Calculated properties

Crystal, Symmetry, System, Theory, Cluster-expansion antisite content at 1000 K based on a machine-learning force field [%], Chemical ordering energy from a cluster expansion fitted to a machine-learning potential [meV/atom]
LaScSb, No. 139, pair: La Sc, "PET-OMATPES, in a cluster expansion on structures that the potential relaxed and DFT didn't", 0.1, 160